Calculated properties

| formula | space group | case | method | remark | result |
|---|---|---|---|---|---|
| *SiH₃N(CH₃)₂ decomposition to *N(CH₃)₂ + *SiH₃ over the Si-terminated (101̄2) facet of NbSi₂ already covered by 9.1 Cl adatoms per nm² | - | 1.53 nm² cell | optB88-vdW//rev-vdW-DF2 | the same calculation in rev-vdW-DF2 missed its lab check on clean surfaces' barriers; the layer has a lower arrangement that the search missed; the surface itself rearranges; the layer rearranges into a higher form than its reference, and a lower one may exist; the search may have missed a lower arrangement of the layer; may include a further rebuilding of the surface | energy of the transition state relative to the gas-phase reactant 0.87 eV |
| amorphous oxide of Ga and Zn in the atomic ratio 5:1 | - | Ga atom (bonded to 5 O at 1.83 to 2.05 Å) (the lower in coupling of 2 such), defect-free, quenched sample 8 | HSE06 on r²SCAN geometries | such values missed their lab check; a learned potential made the glass | quadrupole coupling C_Q of ⁷¹Ga -20.5 MHz |
| wurtzite gallium mononitride | P6₃mc, no. 186 | fluorine interstitial paired with an indium-on-gallium substitution, charge -1, atom: N with 3 Ga at 1.87 to 1.99 Å, 1 In at 2.13 Å and 1 F at 2.33 Å, 2.1 Å from the defect | HSE06 ΔSCF on r²SCAN geometries | such values missed their lab check | core-level N 1s binding-energy shift (relative to the perfect crystal) -0.96 eV |
| cubic boron monoarsenide | F4̄3m, no. 216 | boron vacancy paired with a carbon-on-arsenic substitution, in its lowest form at each charge | HSE | not checked against measurements | change in formation energy at a hydrostatic volume change of -1.5% (charge 0) -178 meV; change in formation energy at a hydrostatic volume change of +1.5% (charge 0) 162 meV; change in formation energy at -2% biaxial strain in the (001) plane in the most favourable orientation (charge 0) -431 meV; change in formation energy at +2% biaxial strain in the (001) plane in the most favourable orientation (charge 0) 266 meV; change in formation energy at -1% strain under uniaxial stress along [110] in the most favourable orientation (charge 0) -135 meV; change in formation energy at +1% strain under uniaxial stress along [110] in the most favourable orientation (charge 0) 31 meV |
| Si2CN4 | Aea2 | W on Si's site, with the pure elements as reservoirs | rev-vdW-DF2 with HSE06 band edges | not checked against measurements | formation energy with Fermi level in mid gap 4.80 eV; most stable charge with Fermi level in mid gap 0.00 e |
| polar orthorhombic (Pca21) HfO2 with Y on 6.25% of the cation sites and compensating vacancies on 1.56% of the O sites | - | (001) film at -1% biaxial strain, one quasi-random Hf30Y2O63 cell, uniform polarization reversal with the polar and spacer layers swapping roles | r²SCAN+rVV10 | - | mean travel of the anions relative to the cations 0.553 Å; effective charge of an anion over its travel -1.98 e |
| substitutional Al on the Si site with added H near the SiO₂/4H-SiC{0001} interface | - | 5.9 Å into the 4H-SiC from interface 1, the Si face, (0001), of 4H-SiC against SiO2 | r²SCAN | one site in one model; not checked against measurements | passivation reaction energy (negative if exothermic) exchanging atoms with H2 molecules (Fermi level at mid-gap of 4H-SiC) 1.26 eV |
| first transition structure for H₃O⁺-assisted scission of the Sn-O bond of Sn(OH)F₂-OSn(OH)₃, a molecular model of SnO₂, by HF in water | - | 3 further explicit waters, etchant at 1 mol/L, its parts already together, a path on which the metal first binds the new group; at this point: Sn-F forms and H transfer | ωB97M-V/SMD//B3LYP-D4 | the vibrations don't confirm a saddle | Sn-O Wiberg bond order (bond to the leaving group) 0.41; intrinsic atomic orbital charge on the central Sn 2.09 e; intrinsic atomic orbital charge on the leaving O -0.85 e |
| β-phase Si₃N₄ (0001) surface with areal densities of 6.0 NH₂/nm² and 6.0 NH/nm² | - | band of the bend of NH bonded to two Si (mixed with the rock of BH2 bonded to B and N; the 3rd highest in wavenumber of 3 such; one mode per cell) at the reacting site after the step N-H* + B2H6 → N-B2H5* + H2, 1.5 nm² cell | GGA-PBEsol | such values missed their lab check in r2SCAN+rVV10; the product may have lower forms | harmonic wavenumber 792 cm-1 |
| adsorbed CH₃ on CoAl(110) (mixed Al/Co termination, CO precoverage 6.6 nm⁻²) | - | 0.91 nm² cell | rev-vdW-DF2 | this method missed its lab check on clean surfaces | adsorption energy (negative if bound) -1.96 eV; change in adsorption energy from the clean surface (positive if weaker) 0.34 eV |
| •N≡Ga2Al center near the Si₃N₄ interface with polar Al₀.₂₅Ga₀.₇₅N surfaces | - | 0.9 Å into the Al0.25Ga0.75N from interface 2, the N face, (000-1), of Al0.25Ga0.75N against Si3N4, total charge +1, reaction: N-H + H on an anion → bare N + H2 | r²SCAN | one path at one site in one model; not checked against measurements | energy of the initial state relative to the neutral dangling bond alone, H2 in the gas and a hole at the valence edge of Al0.25Ga0.75N -5.41 eV |
| bare monoclinic HfO2(-111) | - | ordered monolayer of the phosphonic acid C6H2F5O3P (R-PO(OH)2 → RPO3H* + H*, R = pentafluorophenyl, H* on a surface anion), 3.44 molecules per nm², 3 per cell | rev-vdW-DF2 | not checked against measurements | reaction energy per molecule (from the uncoated surface and the gas, negative if favourable) -3.48 eV; reaction energy per area (from the uncoated surface and the gas, negative if favourable) -11.9 eV/nm² |
| orthorhombic dinickel silicide (Ni₂Si) | Pnma, no. 62 | vacancy-mediated beryllium diffusion, on Ni's site, paired with a vacancy of Ni, axes b < a < c | optB86b-vdW on r²SCAN geometries | not checked against measurements; activation energies built on it missed their lab check | migration barrier (along [010]) 1.13 eV; upper bound on the migration barrier (within the (001) plane) 1.37 eV; upper bound on the migration barrier (in all three dimensions) 1.37 eV; top of the highest hop in which the guest moves (above the lowest guest-vacancy pair) 1.05 eV |
| amorphous SiO₂ surface with 4.1 OH groups per nm² | - | gain peak (mostly the O-C stretch of CH3 bonded to O) in the infrared difference spectrum (after less before, reacting groups only, field normal to the surface, 20 cm-1 line width) of the step O-H* + SiMe3(OMe) → O-SiMe2(OMe)* + CH4, 1.5 nm² cell | r²SCAN+rVV10 | such values missed their lab check in r2SCAN+rVV10; one small patch, and a learned potential made the glass; the product may have lower forms | harmonic wavenumber 1057 cm-1 |
| cubic molybdenum (Mo) | Im3̄m, no. 229 | pair of substitutional Al and Cl atoms on the Mo sublattice, 108-site supercell, 3.23 Å apart, on lattice sites 3.15 Å apart, sharing 2 host neighbours | PBEsol on rescaled r²SCAN geometries | the same calculation in r2SCAN missed its lab check on indium's pairs in Cu and Ag; may not be converged with the k-mesh | binding energy (positive if they attract) -0.082 eV |
| Ge dangling bond backed by two Si and one Ge near the interface of SiO₂ on relaxed Si₀.₅Ge₀.₅(001) | - | 1.4 Å into the Si0.5Ge0.5 from interface 1, total charge 0, reaction: Ge• + HF → Ge-F + H | r²SCAN + harmonic transition-state theory | one path at one site in one model; the released atom ends up bonded, not free; only H's modes are counted; no tunnelling; not checked against measurements | kinetic isotope effect on the forward rate, hydrogen over deuterium (at 125 °C) 5.4; kinetic isotope effect on the forward rate, hydrogen over deuterium (at 400 °C) 2.8; kinetic isotope effect on the reverse rate, hydrogen over deuterium (at 125 °C) 2.6; kinetic isotope effect on the reverse rate, hydrogen over deuterium (at 400 °C) 1.9 |
| gaseous AlMe2I | - | name: iododimethylaluminium | binary-encounter-Bethe (BEB) theory on G0W0 levels//ωB97X-D3(BJ) | not checked against measurements | total electron-impact ionization cross section at 70 eV 15.1 Å²; total electron-impact ionization cross section at 100 eV 14.1 Å²; total electron-impact ionization cross section at 200 eV 10.4 Å²; total electron-impact ionization cross section at 500 eV 5.82 Å²; total electron-impact ionization cross section at 1000 eV 3.45 Å² |
| amorphous 3:1:2 indium-gallium-zinc oxide | - | In atom (with a share of the trapped electrons; neighbours O at 2.12, 2.13, 2.14 and 2.29 Å; nearest metal Ga at 2.64 Å; 1.69 Å from the defect) at an O vacancy (charge 0; the missing O was bonded to 2 In, 1 Ga and 1 Zn; nearest metals In at 1.7 Å, Ga at 1.8 Å, In at 2.7 Å, Zn at 2.7 Å and Ga at 3.6 Å) | HSE06 on r²SCAN geometries | such values missed their lab check, which had only other elements; a learned potential made the glass | quadrupole coupling C_Q of ¹¹⁵In -180 MHz; field-gradient asymmetry η 0.84 |
| gas-phase ligand exchange Ni(acac)2 + Al(CH3)2Cl → Ni(acac)Cl + Al(acac)(CH3)2 | - | acac: acetylacetonate | ωB97M-V//ωB97X-D3(BJ) | not checked against measurements; a ground state's spin is unsure | transition-state enthalpy at 298 K (relative to the separated reactants, triplet path, step 2 of 2) -93.7 kJ/mol |
| amorphous 5:1:6 indium-gallium-zinc oxide | - | O atom (bonded to 1 In and 3 Zn; 2.63 Å from the defect) at an O vacancy with one H 2.1 Å away (charge -1; as H on metal; the missing O was bonded to 2 In and 2 Zn; the metals nearest to the vacant site are In at 1.4 Å, Zn at 2.2 Å, Zn at 2.6 Å, Zn at 2.7 Å and In at 2.7 Å) | HSE06 on r²SCAN geometries | such values missed their lab check; a learned potential made the glass; the structure isn't a minimum in HSE06; it may ionize in a larger cell; metals trap two of the electrons, and in HSE06 such forms are almost never as stable as charge +1 | quadrupole coupling C_Q of ¹⁷O -1.29 MHz |
| Ge-Si bond breaking by NH₂O⁻(aq) in SiGe modeled as a Ge(SiH₃)₃-SiH₃ cluster | - | 3 further explicit waters, etchant at 1 mol/L, direct path with no adduct | r²SCAN-D4/SMD//B3LYP-D4 | this method missed its lab check; no saddle was found, so a constrained structure stands in for it | Gibbs energy of the first transition state relative to the separated reactants (Ge-O forms and Ge-Si breaks, 25 °C) 150.8 kJ/mol |
| InGaZnO4 | P2/m | W on Ga's site, Ga and Zn ordered in rows, charge +1, spin 1, about Cs symmetry, nucleus: In with 6 O at 2.15 to 2.26 Å, 3.7 Å from the atom with the most spin | HSE | - | quadrupole coupling eQVzz/h of ¹¹⁵In 203 MHz; field-gradient asymmetry η 0.48; net spin on the atom (in its Voronoi cell) 0.003 electrons; net s spin on the atom (in its PAW sphere) 0.003 electrons; net p spin on the atom (in its PAW sphere) 0.002 electrons; net d spin on the atom (in its PAW sphere) 0.001 electrons |
| otherwise H-covered diamond(110) | - | reaction PH2* → PH* + H* (decomposition of an adsorbed fragment; the group's H moves to a surface C atom that is bonded to its site) at two bonded surface atoms (C-PH2 and bare C), 1.07 nm² cell | r²SCAN+rVV10 | - | length of the new H-C bond in the product 1.09 Å |
| amorphous 1:2:1 indium-gallium-zinc oxide | - | In atom (bonded to 4 O; to 5 O without the defect; 3.40 Å from the defect) at an O vacancy (charge 0; the missing O was bonded to 1 In, 1 Ga and 1 Zn; nearest metals In at 1.3 Å, Ga at 1.7 Å, Zn at 3.2 Å, In at 3.4 Å and Zn at 3.5 Å) | HSE06 on r²SCAN geometries | such values missed their lab check, which had only other elements; a learned potential made the glass; includes a lasting rearrangement of the glass | quadrupole coupling C_Q of ¹¹⁵In -223 MHz |
| In₂O₃ with an amorphous structure | - | O atom (bonded to 4 In; 2.82 Å from the defect) at interstitial H (charge -1; as a hydroxyl; nearest metals In at 2.5 Å, In at 2.7 Å, In at 2.8 Å, In at 2.9 Å and In at 2.9 Å) | LAK on r²SCAN geometries | such values missed their lab check; a learned potential made the glass; it may ionize in a larger cell; metals trap two of the electrons, and in HSE06 such forms are almost never as stable as charge +1; includes a lasting rearrangement of the glass | quadrupole coupling C_Q of ¹⁷O -1.57 MHz |
| bond scission in Si₂H₆* yielding SiH₃SiH₂* + H* on Si-terminated TaSi₂(101̄2) after adsorption of an additional 11.8 Si atoms nm⁻² | - | 1.53 nm² cell | harmonic transition-state theory on RPBE//rev-vdW-DF2 | - | log10 of the backward rate constant in s⁻¹ (300 °C, per site at unit coverages) -4.4; log10 of the reaction probability per collision from the gas (300 °C) -11.8 |
| rutile tin(IV) oxide | P4₂/mnm, no. 136 | cobalt-on-tin substitution, charge +1, spin 1, about C2v symmetry, nucleus: Sn with 6 O at 2.06 to 2.09 Å, 3.15 Å from the atom with the most spin, mean of 2 alike | r²SCAN on HSE06 geometries | the ground state is unsure | net spin on the atom (in its Voronoi cell) -0.004 electrons |
| bare Ta(110) slab | - | surface Ta atom (bonded to H and 10 Ta, and to C of the adsorbate; 0.1 Å above the adsorbate-free surface's top heavy atom; one of 2 alike) beside reacted C2H4 (split into C2H2 (on Ta) and 2 × H (on Ta)), coverage 0.81 per nm² | r²SCAN+rVV10 | other products may be lower | bond length Ta-H 2.16 Å; shortest bond length Ta-Ta 2.84 Å; longest bond length Ta-Ta 3.31 Å; bond length Ta-C (to the adsorbate) 2.21 Å |
| β-Ga2O3 | C2/m | Fe on Ga's site next to interstitial H, on the Ga site with 6 O neighbours at a mean 2.00 Å, net spin 5 μB at charge +1 and 4 μB at charge 0, in a metastable form at charge +1 | HSE | such energies were too low in their lab check | vertical emission energy if radiative (electron capture at charge +1) 0.17 eV; vertical photoionization energy (electron release from charge 0) 2.16 eV |
| amorphous oxide of In and Ga in the atomic ratio 1:5 | - | O atom (bonded to 3 Ga; 3.77 Å from the defect) at an O vacancy holding two H (charge +2; as one H on metal and a hydroxyl; the missing O was bonded to 3 Ga; nearest metals Ga at 1.9 Å, Ga at 1.9 Å, Ga at 3.1 Å, Ga at 3.8 Å and Ga at 3.9 Å) | HSE06 on r²SCAN geometries | such values missed their lab check; a learned potential made the glass | quadrupole coupling C_Q of ¹⁷O 4.47 MHz |
| reaction Ir(C2H4)2(acac)* → Ir(CH3C(O)CC(CH3)O)(C2H4)2* + H* on Ir(111) precovered with 7.4 O per nm² | - | 1.61 nm² cell, acac: acetylacetonate | harmonic transition-state theory on r²SCAN+rVV10//rev-vdW-DF2 | the same calculation in rev-vdW-DF2 missed its lab check on clean surfaces' barriers; may be too fast, as any rise to the separated fragments isn't counted | log10 of the forward rate constant in s⁻¹ (200 °C) 0.0; log10 of the forward rate constant in s⁻¹ (300 °C) 2.5; log10 of the forward rate constant in s⁻¹ (400 °C) 4.2; log10 of the reaction probability per collision from the gas (300 °C, if the layer doesn't block it) -0.1 |
| HF + Si(NH₂)(SiH₃)₂(NHSiH₃) → SiH₃(NH₂) + SiF(NH₂)(SiH₃)₂ (in water) | - | undissociated molecules at 1 mol/L in pure water, no explicit solvent | LC-ωPBE-D3(BJ)/SMD//B3LYP-D4 | checked against only a few measurements; the continuum hydrates HF too weakly | Gibbs energy of reaction at 25 °C -68.0 kJ/mol |